crystal	symmetry	system	method	remark	result	experiment
Re3B4C	P-6m2	-	DFT-r2SCAN	-	atomic volume 9.3 Å^3/atom	-
barium sulphide	#194	-	DFT-r2SCAN	-	density 4.31 g/cc; formation energy ΔE_cp relative to the most competing phases 66 meV per atom; atomisation energy per atom 4.86 eV per atom	BaS (Fm-3m): cohesive energy 4.718 eV per atom (experimental atomization energy per formula unit); BaS (phase not stated): density 4.25 g/cm³ (cubic)
Cs2Ge2O3	#166	-	DFT-r2SCAN	-	formation energy from the elements -1.50 eV per atom	-
caesium germanium iodide	#160	-	an optimally tuned hybrid (PBE-based)	-	tuned percentage of short-range HF exchange 41.0 %; spread of the WF selected for tuning 2.65 Å²	-
Hf6NiSi2	P-62m	-	DFT-r2SCAN	-	density 11.81 g/cc; formation energy ΔE_cp relative to the most competing phases 68 meV per atom; atomisation energy per atom 6.37 eV per atom; total DOS at the Fermi energy 0.72 per eV per atom	-
Na2Li2Au intermetallic	#129	-	DFT-r2SCAN	-	theoretical band gap E_g 0.00 eV	-
NbOI2Cl	#5	-	r²SCAN+rVV10	without LO-TO splitting	highest-frequency Γ mode without LO–TO splitting 540 cm-1	-
scandium trifluoride	#165	-	DFT-r2SCAN	-	rigidity modulus 48 GPa; E 131 GPa	-
TlBiO2	P2	-	DFT-HSE06	-	atomic volume 22.0 Å^3/atom	-
Rb2TlI3	P-3m1	-	DFT-r2SCAN	-	electronic contribution to the dielectric constant from r2SCAN 3.24	-
terbium nickel copper silicide TbNi2CuSi6	#129	-	DFT-r2SCAN	-	density 5.71 g/cc; formation energy ΔE_cp relative to the most competing phases 77 meV per atom; total DOS at the Fermi energy 0.22 per eV per atom	-
LiAl(TeO3)2	#156	-	DFT-PBEsol	-	atomic volume 13.2 Å^3/atom	-
calcium azide	#70	-	r²SCAN+rVV10 with independent particles and HSE06's gap, at 589 nm	-	birefringence Δn at 589 nm for a photon energy below the direct gap 0.736; refractive index at 589 nm (for photon energies below the direct gap) 2.00	-
NbOCl3·H2O	P21	-	DFT-r2SCAN	-	atomic volume 19.8 Å^3/atom	-
strontium aluminum germanide Sr3Al2Ge4	#12	-	DFT-r2SCAN	-	plasmonic quality factor −ε_1/ε_2 at 532 nm 0.00; optical reflectivity at a wavelength of 532 nm 49 %; light transmittance τ_v of a layer of thickness 10 nm under daylight illumination 21 %; ΔR between polarizations at 532 nm 6 points	-
lithium gallium aluminum oxide Li3GaAl2O6	#12	-	DD-r²SCANH with spin-orbit coupling	-	theoretical band gap E_g 9.19 eV	-
Rh3InPb2	P6/mmm	-	r²SCAN+rVV10	-	density 11.44 g/cc; formation energy ΔE_cp relative to the most competing phases 55 meV per atom; atomisation energy per atom 4.60 eV per atom; total DOS at the Fermi energy 0.52 per eV per atom	-
thorium monoantimonide	#225	-	DFT-r2SCAN	-	flat-surface absorptance averaged over the solar spectrum 56 %; plasmonic quality factor −ε_1/ε_2 at 250 nm 0.00; optical reflectivity at a wavelength of 250 nm 31 %; light transmittance τ_v of a layer of thickness 10 nm under daylight illumination 51 %; ΔR between polarizations at 250 nm 0 points; middle principal plasma frequency normalised by the highest 1	-
sodium magnesium tin antimonide Na5MgSnSb	#59	-	G₀W₀@r²SCAN (with r²SCAN's spin-orbit coupling added)	-	theoretical lowest direct energy gap at the G0W0 level including spin–orbit interaction 0.80 eV; theoretical minimum direct gap minus fundamental gap from G0W0 with spin-orbit coupling 0.00 eV	-
NaAgCo2O4	P-6m2	temperature: 300	Boltzmann equation in PET-MAD, on a structure that the potential relaxed and DFT didn't	-	orientationally averaged κ_ph at T = 300 K from the BTE with MLIP force constants 45.83 W/mK; phonon thermal conductivity in the direction of highest conductivity at 300 K from Boltzmann transport calculations with an ML potential 64.39 W/mK; min. principal κ_L (300 K, BTE, MLIP) 8.71 W/mK; highest-to-lowest directional ratio of lattice thermal conductivity κ_l at 300 K obtained by solving the BTE with a machine learning potential (MLP) 7.39; κ_L,avg (300 K, isotopically pure, BTE, MLIP) 46.70 W/mK; average phonon linewidth-to-frequency ratio at 300 K from the Boltzmann transport equation with a machine-learned interatomic potential 0.6 %	-
Na3Sb2Br9	C2	-	r²SCAN+rVV10	-	theoretical E_g (direct) 1.44 eV	-
ZrNi3B2	P6/mmm	-	DFT-r2SCAN	-	largest atomic magnetic moment 0.33 Bohr magnetons; μ_0M_s 0.28 T; magnitude of the spin polarisation P at the Fermi energy 34 %; FM stabilisation energy against the most favourable competing order 7.5 meV per magnetic atom	-
LaZn2Ga2	I4/mmm	-	DFT-r2SCAN	-	net magnetization 0.00 μB per atom	-
Mg3Pd2AuH3	P4/mmm	-	DFT-r2SCAN	-	atomic volume 12.1 Å^3/atom	-
yttrium zirconium antimonide YZrSb	#139	-	r²SCAN+rVV10	the magnetic order is undecided	net magnetization 0.10 μB per atom	-
TaNb2MoCo2 intermetallic	#42	-	DFT-r2SCAN	-	atomic volume 15.0 Å^3/atom	-
potassium mercury phosphide KHgP	#194	-	a learned potential, quasi-harmonic to first order, on a structure that the potential relaxed and DFT didn't	-	direction-averaged linear CTE at 300 K (MLIP) 22.2 ×10⁻⁶ K⁻¹; mean Grüneisen constant at 300 K using a machine-learned force field 1.35; MLIP-predicted isochoric thermal pressure coefficient at 300 K 1.98 MPa/K; linear thermal expansion coefficient along the a axis at 300 K from a machine-learning potential 7.4 ×10⁻⁶ K⁻¹; coefficient of thermal expansion in the b direction at 300 K calculated with a machine learning interatomic potential 7.4 ×10⁻⁶ K⁻¹; thermal expansion coefficient along the c axis at 300 K from a machine-learned potential 51.9 ×10⁻⁶ K⁻¹	-
cubic perovskite BZO	-	-	HSE06+D3	-	formation energy from the elements -3.53 eV per atom	formation enthalpy -1779.5 kJ/mol, or -3.6886 eV/atom (298 K)
neodymium protactinium oxide NdPaO4	#123	-	DFT-r2SCAN	-	formation energy from the elements -3.93 eV per atom	-
Si3H2Se	#12	-	r²SCAN+rVV10	-	atomic volume 19.9 Å^3/atom	-
LiFeO2	Fd-3m	-	r²SCAN+U	-	atomic volume 9.1 Å^3/atom	-
ordered NaBr0.5Cl2.5	#12	-	DD-r²SCANH with spin-orbit coupling	-	theoretical band gap E_g 4.07 eV	-